PBEsol ΔSCF on r²SCAN+rVV10 geometries run on hydroxylated monoclinic HfO2(-111), with 2.3 terminal OH and 2.3 bridging OH per nm², surface Hf atom (bonded to 6 O, and to Cl of the adsorbate; 1.6 Å below the adsorbate-free surface's top heavy atom) beside intact adsorbed HfCp2Cl2, coverage 0.76 per nm² (remark: its lab check passed, but had no case like this; less sure for a transition metal in a compound) finished: core-level Hf 4f7/2 binding-energy shift (relative to the substrate's own line) = 0.12 eV